## SrCaCo4Al4N8 (P1)
SevenNet-0 (machine-learned potential) results
volume per atom: 11 Å³ per atom

## Fe₃Co₃Pd₂ (Fmmm)
SevenNet-l3i5 (machine-learned potential) results
volume per atom: 12 Å³ per atom

## Sn3GeS4 (R3m)
PBEsol results
volume per atom: 23 Å³ per atom

## BaZrAs₂ (P6₃/mmc)
r2SCAN results
volume per atom: 27 Å³ per atom

## In₈Ge₃ (C2/m)
PET-OMAD-S (machine-learned potential) results
remark: doubtful: it relaxed to a cell whose proportions differ from the given one's by over 8%
volume per atom: 24 Å³ per atom

## SrPbSn₂O₆ (I4̄2m), +1.5% biaxial strain in the (100) plane
PET-MAD-S 1.6 (machine-learned potential) results
volume per atom: 14 Å³ per atom

## ZrTa₅C₃Ge₃ (P3m1)
PBEsol results
volume per atom: 17 Å³ per atom

## ordered Hf₀.₇₅Ti₀.₂₅Pd₃ (P3̄m1)
r2SCAN results
volume per atom: 16 Å³ per atom